* IrCu₂Al₃ (P4/mmm, #123), neutral antisite Ir on the Cu sublattice (Ir_Cu), supercell of 24 atoms: r2SCAN-L density of states within about 0.4 eV of the Fermi level 0.291 states/eV per atom
* Ru2GeSi (Fm-3m), (110) surface, 8.4 Å film: PBEsol surface energy 1.71 J/m2